DFT results

compound	symmetry	system	functional	remark	result
antipolar o-Hf$_{0.5}$Zr$_{0.5}$O$_{2}$ (Pbca) with 9.38% Ca cation substitution compensated by 4.69% vacancies on the O sublattice	-	no applied stress, one SQS realization with cell contents Zr$_{15}$Hf$_{14}$Ca$_{3}$O$_{61}$	r²SCAN+rVV10	not checked against measurements; a more distorted form of the stress-free polar phase is lower	energy relative to the polar orthorhombic Pca2_1 phase -40.2 meV per formula unit
V_O near the Al$_{2}$O$_{3}$/Al$_{0.25}$Ga$_{0.75}$N(0001) interface	-	4.7 Å inside the a-Al$_{2}$O$_{3}$ layer, measured from interface 2 with the N-face (000$\bar{1}$) of Al$_{0.25}$Ga$_{0.75}$N, site bonded to 3 Al atoms, with the Fermi level at the Al$_{0.25}$Ga$_{0.75}$N VBM and the O$_{2}$ molecule as the chemical-potential reference	HISS	one site in one model; not checked against measurements	E$_{f}$ (q = +1) 3.16 eV; E$_{f}$ (q = 0) 6.71 eV
clean (111) facet of Cu	-	reaction [C4H10O3P]* + Ru(dmbd)(CO)3 → [C4H10O3P]Ru(dmbd)(CO)2* + CO (Ru(dmbd)(CO)3 = tricarbonyl(2,3-dimethylbutadiene)ruthenium) at a full inhibitor layer of butylphosphonic acid (bound by BuPO3H2 → PC4H10O3* + ½ H2; 5.4 per nm²), 1.48 nm² surface unit cell, gas-phase pressure of 10 Pa	transition-state theory on r²SCAN+rVV10	not checked against measurements; from a constrained structure, not a true saddle; with estimated vibrations	log10(ν / s⁻¹) of the reaction out of the adsorbed state at 250 °C 11.1; log10 of the first-order rate constant for reaction of the adsorbed species, in s⁻¹, at 250 °C -45.6
adsorbed AlH$_{3}$ on Al/Sc-terminated Al$_{3}$Sc(111)	-	-	detailed balance with unit sticking on rev-vdW-DF2	this method missed its lab check on binding energies; some starts fell apart, so it may be short-lived	log10 of the thermal desorption rate constant k$_{des}$ in s⁻¹ at 200 °C -3.9; log10 of the thermal desorption rate constant k$_{des}$ in s⁻¹ at 300 °C -0.5; log10 of the thermal desorption rate constant k$_{des}$ in s⁻¹ at 400 °C 1.9
gas-phase reaction TiCp2(NMe2)2 → TiCp2H(NMe2) + MeN=CH2	-	-	ωB97M-V//PBE0-D3(BJ)	not checked against measurements	one-step enthalpy of the transition state relative to the reactants at 298 K 208.3 kJ mol⁻¹; one-step free-energy barrier, ΔG‡, at T = 298 K and p = 1 bar 213 kJ mol⁻¹; one-step free-energy barrier, ΔG‡, at T = 500 K and p = 1 bar 217 kJ mol⁻¹; one-step free-energy barrier, ΔG‡, at T = 700 K and p = 1 bar 220 kJ mol⁻¹
beta-Si3N4	P63/m	Sb on Si's site, net spin 0 μB at charge +1 and 1 μB at charge 0	HSE06	one charge is never the lowest (negative U); such energies were too low in their lab check	vertical emission energy for recombination of a conduction band electron with the defect in charge state +1 1.17 eV; E$_{abs}$ for electron photoemission to the conduction band from q = 0 (vertical) 3.66 eV; photon energy of vertical emission on hole capture at charge 0, if radiative 2.11 eV; vertical excitation energy from the VBM to the defect level, initial charge state +1 4.60 eV
SiO$_{2}$ (amorphous, surface OH: 4.1 nm⁻²)	-	band of the antisymmetric Si-C stretch of CH3 bonded to Si (mixed with the skeletal bend at Si bonded to two C, Cl and O; rock of CH3 bonded to Si; one mode per cell) at the reacting site after the step O-H* + SiMe3Cl → O-SiMe2Cl* + CH4, cell area 1.5 nm²	PBEsol	not checked against measurements; one small patch, and a learned potential made the glass; the product may have lower forms	infrared intensity per cell for polarization perpendicular to the surface 0.1 km/mol
MoSi$_{2}$ (C11b), (118)[1$\bar{1}$0] symmetric tilt grain boundary	-	-	RPBE	not checked against measurements	work of separation (W$_{sep}$) 2.61 J/m²
bare (001) surface of the monoclinic polymorph of HfO$_{2}$	-	ordered monolayer of the thiol C12H26S (R-SH → RS* + H*, R = dodecyl, H* on a surface anion), packing density 2.53 molecules/nm², 2 per supercell	optB88-vdW on rev-vdW-DF2 geometries	not checked against measurements; includes a rearrangement of the surface	monolayer formation energy per molecule from the uncoated substrate and the vapor (negative values favorable) -2.86 eV
iridium	Fm$\bar{3}$m	point defect $\mathrm{F_{i}}$, lowest-energy site, F coordinated by 4 Ir	r2SCAN	-	q$_{Bader}$(F) -0.64 e; volume of the F atom's Bader basin 6.6 Å³
wurtzite aluminum nitride	P6$_{3}$mc	($\mathrm{V_{N}}$ + $\mathrm{C_{N}}$) complex, charge +1, spin 1/2, about Cs symmetry, nucleus: Al with 2 N at 1.84 Å and 1 C at 1.85 Å, 3.47 Å from the atom with the most spin	PBEsol on HSE06 geometries	-	²⁷Al quadrupolar coupling constant 26.9 MHz; net spin within the atom's Voronoi cell 0.059 electrons
trigonal tellurium	P3$_{1}$21	point defect $\mathrm{I_{Te}}$	r²SCAN+rVV10 with HSE06 band edges	this method missed its lab check	maximum stable charge state, q$_{max}$ 1 e; lowest stable defect charge state 0.00 e
amorphous In-Ga-Zn oxide (In:Ga:Zn = 2:1:1)	-	O atom (bonded to 2 Ga and 1 Zn at 1.85 to 2.06 Å), defect-free, quenched sample 1	r2SCAN	such values missed their lab check; a learned potential made the glass	oxygen-17 quadrupolar coupling C_Q 4.46 MHz; electric-field-gradient (EFG) asymmetry η 0.36
rutile titanium dioxide	-	point defect $\mathrm{Gd_{Ti}}$, best-case growth conditions for incorporation, μ_Gd = -8.39 eV and μ_Ti = -7.76 eV with the elemental standard states as zero	r²SCAN with HSE06 band edges	the guest's 4f shell is frozen; not checked against measurements	defect formation energy at the valence band maximum (q = +1) 2.64 eV; defect formation energy at the valence band maximum (q = -1) 3.69 eV; formation energy ΔE$_{f}$ with the Fermi level at the center of the bandgap 2.01 eV
interstitial oxygen in amorphous gallium zinc oxide (Ga:Zn = 5:1)	-	at a site where it rests at charge 0 as a peroxide ion, with O bonded to Ga at 1.84 Å, and O bonded to Ga at 1.87 Å, Ga at 1.93 Å	DD-PBE0	a learned potential made the glass; not checked against measurements, and a related check on crystals missed; a single hole may be bound too weakly; one site in one model; a lower form of another sort isn't counted	transition level ε(-/0) measured down from the CBM 1.84 eV; transition level ε(2-/-) measured down from the CBM 2.57 eV; transition level ε(-/0) measured from the VBM 2.85 eV; transition level ε(2-/-) measured from the VBM 2.12 eV
gas-phase dissociation GeMe(CF3) → Ge(CF3) + CH3	-	-	r²SCAN-D4//ωB97X-D3(BJ)	not checked against measurements	bond dissociation energy at 0 K 2.65 eV